Calculated properties

With r2SCAN, we obtain for La3ScMg2 in P4/mmm an interband contribution to ε<sub>2</sub> at 0.5 eV of 55, an interband contribution to ε<sub>2</sub> at 0.75 eV of 44, an interband contribution to ε<sub>2</sub> at 1 eV of 39, an interband contribution to ε<sub>2</sub> at 1.25 eV of 33, an interband contribution to ε<sub>2</sub> at 1.5 eV of 26 and an interband contribution to ε<sub>2</sub> at 2 eV of 19.
With r2SCAN, we obtain for orthorhombic PtAu<sub>5</sub> intermetallic in Cmmm an interband contribution to ε<sub>2</sub> at 3 eV of 7.9 and an interband contribution to ε<sub>2</sub> at 5 eV of 5.6.